First-principles data

SnGe5 in P3m1, at 3 GPa / LDA / volume 23 Å³/atom
Al$_2$SnGeSe$_3$S in Cm, monoclinic / HSE06 / volume 24 Å³/atom
TiGeO$_4$ in I-4m2, tetragonal, +2% biaxial strain in the (001) plane, other dimensions held / HSE06 / calculated smallest direct gap 4.147 eV
InAl3SbAs3 in P3m1 / r²SCAN (remark: without LO-TO splitting) / highest zone-center phonon frequency 375 cm-1
NaMgAu$_2$In$_2$ in P-3m1, trigonal / OFR2 / volume 20 Å³/atom
K2PbHgCl6 in R3 / PET-MAD-S 1.6 (machine-learned potential) / elastic constant C44 7.17 GPa / Poisson's ratio (Hill average) 0.385 / longitudinal speed of sound in a polycrystal 3.079 km/s / transverse speed of sound in a polycrystal 1.330 km/s / elastic Debye temperature 142.6 K
Cs$_3$RbTe$_2$ in P-4m2, tetragonal, +1.5% biaxial strain in the (001) plane / PET-OMat-S (machine-learned potential) / lowest optical phonon at the zone centre (negative if imaginary) 32.29 cm⁻¹
BaSr$_2$HfSn$_2$O$_9$ in P3m1, trigonal / r²SCAN (remark: without LO-TO splitting) / highest zone-center phonon frequency 827 cm-1
Pb$_3$CdSnTe$_5$ in R3m, rhombohedral / r²SCAN / hole mass (harmonic mean over directions) 0.194 m_e / shear modulus (Hill average) 17.64 GPa / Young's modulus (Hill average) 46.74 GPa / elastic constant C11 66.87 GPa / elastic constant C12 33.50 GPa
AgCuIn2S4 in I-42m / PET-OMat-S (machine-learned potential) / shear modulus (Hill average) 19.16 GPa / Young's modulus (Hill average) 51.88 GPa / elastic constant C11 74.41 GPa / elastic constant C12 54.29 GPa / elastic constant C13 50.40 GPa / elastic constant C33 72.94 GPa
CoPd$_5$ in P-62m, hexagonal, +2.25% biaxial strain in the (10-10) plane / PBEsol / lattice constant c 4.528 Å / density 11.33 g/cm³ / mean distance to the nearest neighbour 2.641 Å / shortest distance from Co to its first shell of neighbours 2.643 Å / longest distance from Co to its first shell of neighbours 2.759 Å / strain normal to the (10-10) plane -1.917 %
KRbAgRhF$_6$ in F-43m, cubic / PBEsol / mean electronic relative permittivity 3.608 / long-wavelength refractive index (mean over directions) 1.900 / birefringence (extraordinary less ordinary index) 0.000
MgNb2S6 in C2/m / MACE-MPA-0 (machine-learned potential) (remark: doubtful: it relaxed to a cell whose proportions differ from the given one's by over 8%) / formation energy -0.8 eV/atom
Ca$_4$Ta$_2$O$_9$ in P6$_3$/m, hexagonal / r²SCAN (remark: without LO-TO splitting) / highest zone-center phonon frequency 822 cm-1
Sr$_2$Mg$_2$PdPtSi$_4$ in C222, orthorhombic, +1.5% biaxial strain in the (100) plane / PBEsol / volume 19 Å³/atom
ZrTiPd in P4/nmm, tetragonal / PBEsol / formation energy -0.5 eV/atom